When a Te(Bi) center in half-Heusler DyNiBi is calculated with DFT-HSE06 (remark: 4f levels left out), the trap level Et − Ev (0/+1) is 0.29 eV and the trap depth Ec − Et (0/+1) is 0.02 eV.